cubic F$_3$MgNa by GGA-PBEsol -> ΔE relative to Pnma 41.43 meV atom⁻¹
CsPbI3 in I4/mcm by SevenNet-0 (machine-learned potential) -> ΔE relative to Pnma 31.03 meV atom⁻¹
Ni2In-type CaH$_2$ by PET-MAD-S 1.6 (machine-learned potential) -> ΔE relative to Pnma 58.42 meV atom⁻¹
beta-Ge$_2$Mo by DFT-LDA (remark: doubtful: it includes the strain energy of another functional's geometry) -> ΔE relative to Pnma 29.94 meV atom⁻¹
cubic CsPbBr3 in Pm-3m by WC (remark: doubtful: it includes the strain energy of another functional's geometry) -> ΔE relative to Pnma 28.06 meV atom⁻¹
GeNi in F$\bar{4}$3m by LAK (remark: doubtful: it includes the strain energy of another functional's geometry) -> ΔE relative to Pnma 560.2 meV atom⁻¹
O$_2$V in I4/m by MACE-MPA-0 (machine-learned potential) (remark: doubtful: it relaxed to a cell whose proportions differ from the given one's by over 8%) -> ΔE relative to Pnma -5.29 meV atom⁻¹
AsMn in P6$_3$/mmc, from an initial WZ structure by GGA-PBE (remark: not the ground state; doubtful: it includes the strain energy of another functional's geometry) -> ΔE relative to Pnma 288.0 meV atom⁻¹
PtSi in P63/mmc by PET-OMAD-S (machine-learned potential) -> ΔE relative to Pnma 121.1 meV atom⁻¹
SnS in F-43m by GGA-PBEsol -> ΔE relative to Pnma 371.1 meV atom⁻¹
rutile (O$_2$Ti) by MACE-MPA-0 (machine-learned potential) (remark: doubtful) -> ΔE relative to Pnma 34.70 meV atom⁻¹
F$_2$Ge in P2$_1$2$_1$2$_1$ by PET-MAD-S 1.6 (machine-learned potential) (remark: doubtful: it includes the strain energy of another functional's geometry) -> ΔE relative to Pnma 0.79 meV atom⁻¹